1. Sr$_{2}$CaPd$_{3}$Sb$_{4}$ (P$\bar{4}$m2, #115), neutral point defect $\mathrm{V_{Sb}}$ (site 3 of 3), vs. pure elements, 30 atoms/cell: HSE06 (remark: doubtful: it includes the strain energy of another functional's geometry) E$_{form}$ 1.57 eV